Calculated properties

formula	symmetry	system	theory	remark	result
amorphous InGaZnO4 with 6.9 OH per nm²	-	band of the O-H stretch of hydrogen-bonded OH bonded to In and Zn (one mode per cell) at the reacting site after the step O-H* + O-AlMe2* → (O)2AlMe* + CH4 (earlier: AlMe3 monomer binds at O-H and loses Me as CH4), 1.2 nm² cell	rev-vdW-DF2	such values missed their lab check in r2SCAN+rVV10; one small patch, and a learned potential made the glass; the product may have lower forms	ω_harm 3440 cm^-1
beta-Ga2O3	-	zinc–germanium defect pair (Zn_Ga–Ge_Ga), charge 0, on the Ga site with 4 O at 1.84 to 1.87 Å, atom: Zn with 4 O at 1.90 to 1.97 Å, part of the defect	HSE06 ΔSCF on r²SCAN geometries	such values missed their lab check, which had only other elements	Zn 2p XPS chemical shift vs. Zn on the Ga site (q = -1) 0.55 eV
amorphous In-Ga-Zn-O (In:Ga:Zn = 1:3:6)	-	Zn atom (bonded to 3 O and 1 H; to 5 O without the defect; 1.67 Å from the defect) at an O vacancy holding one H (charge -1; as H on metal; the missing O was bonded to 1 Ga and 3 Zn; nearest metals Zn at 1.7 Å, Ga at 1.8 Å, Zn at 2.1 Å, Zn at 2.1 Å and Ga at 3.4 Å)	r²SCAN	not checked against measurements; a learned potential made the glass; it may ionize in a larger cell; metals trap two of the electrons, and in HSE06 such forms are almost never as stable as charge +1; without the cell's charged background, about 0.2 eV higher per unit of positive charge; with the core hole its sign may differ	Zn 1s BE shift (initial state only) vs. mean Zn BE of the defect-free film 0.15 eV; change in the atom's initial-state Zn 1s binding energy on introducing the defect 0.55 eV
wurtzite AlN	-	silicon–beryllium defect pair (Si_Al–Be_Al), charge +1, spin 1/2, about Cs symmetry, nucleus: Al with 4 N at 1.87 to 1.90 Å, 1.89 Å from the atom with the most spin, mean of 2 alike	HSE06	-	²⁷Al nuclear quadrupole coupling constant (NQCC) 4.92 MHz; EFG asymmetry parameter η 0.31; local spin population from Voronoi analysis -0.002 electrons; spin-up minus spin-down s occupation in the atom's PAW sphere -0.003 electrons; spin-up minus spin-down p occupation in the atom's PAW sphere -0.005 electrons; integrated d spin density inside the atomic PAW sphere 0.004 electrons
m-HfO2	-	sulfur–calcium defect pair (S_O–Ca_Hf), charge -1, spin 1/2, on the O site with 3 Hf at a mean 2.08 Å, about C1 symmetry, nucleus: O with 3 Hf at 2.08 to 2.15 Å, 2.57 Å from the atom with the most spin	DD-PBE0 on HSE06 geometries	this charge is never the stable one	isotropic ¹⁷O hyperfine constant A_iso -7.17 MHz; axial component of the ¹⁷O hyperfine tensor, (A∥ − A_iso)/2 -5.02 MHz; local spin population from Voronoi analysis 0.029 electrons
bare MgO(100) modified by 2:1 F-for-O replacement (5.7/nm²)	-	recoil ejection of Mg from the surface, kick along the outward normal to the Mg atom, which has 1 Mg-O and 4 Mg-F bonds to the surface and lies 0.16 Å below the highest atom, 1.41 nm² cell at 0 K, one trajectory after a recoil of 13.44 eV	r²SCAN molecular dynamics	-	magnetisation integrated within the Mg's atomic spheres at t = 5.29 fs 0.00 μ_B; magnetisation integrated within the Mg's atomic spheres at t = 10.91 fs 0.00 μ_B; magnetisation integrated within the Mg's atomic spheres at t = 16.14 fs 0.06 μ_B; magnetisation integrated within the Mg's atomic spheres at t = 23.41 fs 0.12 μ_B; magnetisation integrated within the Mg's atomic spheres at t = 32.16 fs 0.19 μ_B; magnetisation integrated within the Mg's atomic spheres at t = 40.87 fs 0.22 μ_B
bare (110) surface of GaAs	-	etch step *GaCl2 + Cl2(g) → *GaCl2-Cl + Cl (on 1 As), where Cl is shared with Ga (Cl2 splitting its Cl-Cl bond; once the site has reacted with 2 Cl2), 1.35 nm² cell	HSE06-D3(BJ)//r²SCAN+rVV10	not checked against measurements; a barrierless path may exist; a higher saddle may lie on the way; a lower path may exist; the molecule first splits at other atoms; the saddle covers only a later part of the step	activation barrier with respect to the path's initial configuration 0.31 eV; ΔETS vs. isolated reactants -3.06 eV
single Al atom adsorbed on Pt(111) at a biaxial strain of −3%	-	-	r²SCAN+rVV10	-	energy of the hcp hollow relative to the fcc hollow -0.009 eV
metathesis reaction GaH(C2H5)2 + BH3 → GaH2(C2H5) + BH2CH2CH3 in the gas phase	-	-	r²SCAN-D4//ωB97X-D3(BJ)	not checked against measurements	enthalpy change from reactants to products at 298 K -32.5 kJ mol⁻¹
gaseous GeH2(OMe2)	-	name: (dimethyl ether)dihydridogermanium	binary-encounter-Bethe (BEB) theory on G0W0 levels//ωB97X-D3(BJ)	not checked against measurements	electron-impact TICS at 70 eV 12.9 Å²; electron-impact TICS at 100 eV 12.3 Å²; electron-impact TICS at 200 eV 9.45 Å²; electron-impact TICS at 500 eV 5.44 Å²; electron-impact TICS at 1000 eV 3.28 Å²
parallel bilayer of GaSe-type AlSe on SnS2 with its upper layer shifted 1/6 of the cell's long diagonal from AbC CaaC stacking	-	sites lettered from the bottom, anions in capitals, strained to a common lattice, AbC AbbA is at 1/3	r²SCAN+rVV10	not checked against measurements	energy relative to AbC AbbA stacking 42.41 meV per unit cell; vertical distance between the nearest atomic planes of adjacent layers 3.589 angstrom; potential step ΔV (upper minus lower vacuum) 38.0 mV
alpha-Al2O3	R-3c	Cl on O's site next to Zr on Al's site, charge +1, spin 1/2, about C1 symmetry, nucleus: Cl with 3 Al at 2.13 to 2.27 Å and 1 Zr at 2.39 Å, part of the defect, 2.39 Å from the atom with the most spin	r²SCAN on HSE06 geometries	the isotropic part lacks core polarization; in a test radical the isotropic part was over 25% off the all-electron value	a_iso(³⁵Cl) 0.39 MHz; anisotropic ³⁵Cl hyperfine parameter b (A∥ = a + 2b) 1.00 MHz
cation-codoped polar orthorhombic Hf0.5Zr0.5O2 containing Al (12.5% of cation sites) and W (6.25% of cation sites)	-	stress-free, one quasi-random Hf13Zr13Al4W2O64 cell, uniform polarization reversal with oxygen crossing the cation planes, through Pbcm	r²SCAN+rVV10	not checked against measurements	polarization switching barrier 159.3 meV per formula unit; energy of the polarization-reversed state with respect to the starting state, for a fixed dopant arrangement 2.8 meV per formula unit; switched charge density along c divided by two (Ps) 82.4 μC cm⁻²
(101) face of alpha-cristobalite SiO2 carrying 4.9 hydroxyls per square nanometre as single silanols	-	O atom (in H5O3Si2; bonded to 2 O) of the adsorbed product of the step O-SiH2(SiH3)* + O3 → O-SiH(SiH3)(OOOH)* (earlier: Si3H8 binds at O-H and loses SiH3 as SiH4), coverage 0.61 per nm²	HSE06 ΔSCF on r²SCAN+rVV10 geometries	its lab check passed, but had no case like this; the product may have lower forms; less sure, as electrons probably drifted into a level that the hole pulls down	binding energy Eb of the oxygen 1s level with respect to the vacuum level of the surface without adsorbates (calibrated to one measured line) 540.64 eV; XPS chemical shift of O 1s from the substrate component 2.69 eV
InAlP2 in the P-4m2 structure with 6.25% substitution of Al by Zn (6.8×10²⁰ cm⁻³)	-	ordered alloy, periodic array of neutral dopants, at the undoped r2SCAN lattice, no spin-orbit coupling	LAK on r²SCAN geometries	not checked against measurements	ΔEV on doping (host-core aligned) 0.086 eV; valence-band-edge spectral weight after doping 96 %; projection of the VBM state onto Zn 1.7 %; EC(doped) − EC(undoped) with the host cores aligned 0.066 eV; retained spectral weight at the conduction band minimum (CBM) 99 %; Zn contribution to the conduction band minimum 0.8 %
beta-Si3N4	#176	germanium–boron defect pair (Ge_Si–B_Si), charge 0, spin 1/2, about Cs symmetry	DD-PBE0 on HSE06 geometries	-	total spin population on the B atoms -0.01 electrons; total spin population on the Ge atoms -0.01 electrons; total spin population on the N atoms 1.02 electrons; total spin population on the Si atoms 0.00 electrons